First-principles data

## O6SnSrY2 (R32, No. 155)
DFT-PBE results
formation energy from the elements: -2.66 eV per atom

## InS (I4/mcm, No. 140)
WC results
formation energy from the elements: -0.56 eV per atom
observed: InS (Pnnm): formation enthalpy = -133.9 kJ/mol, or -0.6939 eV/atom (298 K)

## rock-salt LaTe (Fm-3m, No. 225)
WC results
formation energy from the elements: -1.60 eV per atom
observed: formation enthalpy = -279.2 kJ/mol, or -1.447 eV/atom (298 K, Knudsen effusion mass spectrometry)

## 1T-SnSe2 (P-3m1)
PBE+D3(BJ) results
formation energy from the elements: -0.37 eV per atom
observed: formation enthalpy = -0.4308 eV/atom (298 K)